## Al₅As₃GaN₃ (P3m1, no. 156), neutral V_N (site 2 of 3), simulation box of 48 atoms
r²SCAN results
mean outward shift of the defect site's first shell of neighbours: -0.074 Å
largest shift of a host atom: 0.578 Å

## CuHf₂Sb₃ (copper hafnium antimonide) (P-4m2, no. 115), neutral V_Hf, simulation box of 24 atoms
PBE results
mean outward shift of the defect site's first shell of neighbours: -0.018 Å
largest shift of a host atom: 0.234 Å

## CdZn₂O₃ (cadmium zinc oxide) (P3m1, no. 156), neutral Cd_Zn (site 1 of 4), simulation box of 36 atoms
PBEsol results
mean outward shift of the defect site's first shell of neighbours: 0.186 Å
largest shift of a host atom: 0.196 Å

## intermetallic TaNbAl₆ (C2/m, no. 12), neutral Ta_Al (next to 8 Al, 2 Nb and 2 Ta), simulation box of 24 atoms
PBEsol results
mean outward shift of the defect site's first shell of neighbours: 0.015 Å
largest shift of a host atom: 0.067 Å

## TaMoN₂ (tantalum molybdenum nitride) (P3, no. 143), neutral V_Ta (3-fold site), simulation box of 36 atoms
r²SCAN results
mean outward shift of the defect site's first shell of neighbours: -0.003 Å
largest shift of a host atom: 0.066 Å

## intermetallic YAgMg (P31m, no. 157), neutral V_Mg (9-fold site), simulation box of 27 atoms
r²SCAN results
mean outward shift of the defect site's first shell of neighbours: -0.240 Å
largest shift of a host atom: 0.779 Å

## ScCu₂AlO₄ (scandium copper aluminum oxide) (P-3m1, no. 164), neutral V_O (next to 3 Al and 1 Cu), simulation box of 32 atoms
r²SCAN results
mean outward shift of the defect site's first shell of neighbours: -0.088 Å
largest shift of a host atom: 0.388 Å

## MoS₂Se₂W (P-6m2, no. 187), neutral V_S, simulation box of 24 atoms
PBE+D3(BJ) results
mean outward shift of the defect site's first shell of neighbours: -0.039 Å
largest shift of a host atom: 0.044 Å

## ZnCd₃S₄ (zinc cadmium sulfide) (Cm, no. 8), neutral V_S (site 1 of 4), simulation box of 32 atoms
r²SCAN results
mean outward shift of the defect site's first shell of neighbours: -0.051 Å
largest shift of a host atom: 0.698 Å

## layered hexagonal AlN, neutral V_N, simulation box of 48 atoms
PBE results
mean outward shift of the defect site's first shell of neighbours: -0.007 Å
largest shift of a host atom: 0.123 Å

## zinc-blende AlAs (F-43m), neutral Al vacancy, 32-atom cell
PBE results
mean outward shift of the defect site's first shell of neighbours: -0.100 Å
largest shift of a host atom: 0.100 Å

## C₂NbSi (P6₃mc, no. 186), neutral V_C (next to 1 Nb and 3 Si), simulation box of 32 atoms
LDA results
mean outward shift of the defect site's first shell of neighbours: -0.101 Å
largest shift of a host atom: 0.323 Å

## Mo₃Fe₃N (molybdenum iron nitride) (Fd-3m, no. 227), neutral V_Fe (12-fold site), simulation box of 28 atoms
PBE results
remark: not the ground state; doubtful
mean outward shift of the defect site's first shell of neighbours: -0.015 Å
largest shift of a host atom: 0.145 Å

## ScInO3 (R32), neutral Sc-on-In antisite, 40-atom cell
PBEsol results
mean outward shift of the defect site's first shell of neighbours: -0.053 Å
largest shift of a host atom: 0.070 Å

## NaZnAs (P4/nmm), neutral Zn vacancy, 24-atom cell
r²SCAN results
mean outward shift of the defect site's first shell of neighbours: 0.007 Å
largest shift of a host atom: 0.151 Å

## WMoTe₄ (tungsten molybdenum telluride) (P-6m2, no. 187), neutral Te_Mo, simulation box of 24 atoms
rev-vdW-DF2 results
mean outward shift of the defect site's first shell of neighbours: 0.288 Å
largest shift of a host atom: 0.658 Å